Calculated properties

PBEsol run on monoclinic Li2InGa4 (space group No. 12) finished: volume = 18 Å^3/atom
r2SCAN+rVV10 run on Ta2VSnSe8 (space group P3m1), -2% uniaxial strain along [11-20] finished: DOS within ~0.4 eV of EF = 0.417 states/eV per atom, spin polarisation near the Fermi level = 30.83 %, largest on-site spin moment = 1.454 μB, E(ε) − E(0) = 2.823 meV/atom, stress along the uniaxial loading direction (positive for tension) = -2.295 GPa